Calculated properties

| Compound | Symmetry | System | Functional | Remark | Result | experiment |
|---|---|---|---|---|---|---|
| GaAl4P5 | Imm2 | +1% uniaxial strain along [010], other dimensions held | LDA | - | hole conductivity effective mass (directional harmonic mean) 0.305 m_e | - |
| Al2GaN3 | Immm, orthorhombic | - | GGA-PBE | - | hole conductivity effective mass (directional harmonic mean) 0.724 m_e | - |
| NbTaLi2O6 | P4/m, tetragonal | at 10 GPa | GGA-PBE | - | hole conductivity effective mass (directional harmonic mean) 1.810 m_e | - |
| CsLiSnN2 | P-4m2 | +1% biaxial strain in the (001) plane, other dimensions held | GGA-PBEsol | - | hole conductivity effective mass (directional harmonic mean) 1.551 m_e; strain energy per atom 1.509 meV/atom; average in-plane normal stress (+ tensile, − compressive) 1.429 GPa | - |
| SnCdGe2O7 | C2, monoclinic | - | LAK | - | hole conductivity effective mass (directional harmonic mean) 2.394 m_e | - |
| Al2GaYN4 | P2/m, monoclinic | - | GGA-PBEsol | - | hole conductivity effective mass (directional harmonic mean) 0.511 m_e | - |
| Si2GeO6 | C2 | +1.5% biaxial strain in the (001) plane | GGA-PBEsol | doubtful | hole conductivity effective mass (directional harmonic mean) 3.202 m_e | - |
| GeO2 | P63/mmc, hexagonal | - | GGA-PBE | doubtful | hole conductivity effective mass (directional harmonic mean) 2.115 m_e | - |
| Ga3InZn2O8 | R-3m, rhombohedral | on the lattice of Zn2InAl3O8 | r²SCAN | doubtful | hole conductivity effective mass (directional harmonic mean) 1.625 m_e | - |
| ZrSi5C6 | P3m1, trigonal | - | GGA-PBEsol | doubtful | hole conductivity effective mass (directional harmonic mean) 0.864 m_e | - |
| ZnTe | - | +3.6% biaxial strain in the (001) plane | LDA | - | hole conductivity effective mass (directional harmonic mean) 0.166 m_e; strain energy per atom 14.54 meV/atom; average in-plane normal stress (+ tensile, − compressive) 2.344 GPa | unstrained ZnTe (zincblende, F-43m): hole mass = 0.6 m_e |
| ZnSc2SiO6 | I4/m | at 4 GPa | LDA | doubtful | hole conductivity effective mass (directional harmonic mean) 1.227 m_e | - |
| TiZrHfPb3O9 | P3m1, trigonal | +2% biaxial strain in the (0001) plane, other dimensions held | r²SCAN | - | hole conductivity effective mass (directional harmonic mean) 0.806 m_e; strain energy per atom 11.26 meV/atom; average in-plane normal stress (+ tensile, − compressive) 6.617 GPa | - |
| TaAlBa2O6 | P4/mmm, tetragonal | - | r²SCAN | doubtful | hole conductivity effective mass (directional harmonic mean) 1.380 m_e | - |
| Sc2GeSiO7 | Cm, monoclinic | - | GGA-PBE | doubtful | hole conductivity effective mass (directional harmonic mean) 3.058 m_e | - |
| GaInO3 | Cm, monoclinic | - | GGA-PBE | doubtful | hole conductivity effective mass (directional harmonic mean) 4.342 m_e | - |
| HfSi3O8 | P2/m, monoclinic | on the lattice of GeSi3O8 | GGA-PBE | - | hole conductivity effective mass (directional harmonic mean) 1.579 m_e | - |
| beta-SiBr4 | - | at 1 GPa | rev-vdW-DF2 | doubtful | hole conductivity effective mass (directional harmonic mean) 2.193 m_e | - |
| BAl3PSbAs2 | Amm2, orthorhombic | - | vdW-DF2 | - | hole conductivity effective mass (directional harmonic mean) 0.228 m_e | - |
| ordered Zr0.5Ti0.5O2 | P2/c, monoclinic | - | BLYP | doubtful | hole conductivity effective mass (directional harmonic mean) 1.653 m_e | - |
| Al2GaInP4 | Cm, monoclinic | - | r²SCAN | - | hole conductivity effective mass (directional harmonic mean) 0.321 m_e | - |
| Au3AsSe3 | R3c | - | SCAN | - | hole conductivity effective mass (directional harmonic mean) 1.051 m_e | - |
| MnMg2Se3 | C2/m, monoclinic | +1% biaxial strain in the (100) plane | GGA-PBEsol | - | hole conductivity effective mass (directional harmonic mean) 0.497 m_e; largest local spin magnetic moment μ_spin 4.219 μB; strain energy per atom 1.601 meV/atom; average in-plane normal stress (+ tensile, − compressive) 1.317 GPa | - |
| AlGa5N6 | P31m, trigonal | - | vdW-DF-cx | - | hole conductivity effective mass (directional harmonic mean) 0.438 m_e | - |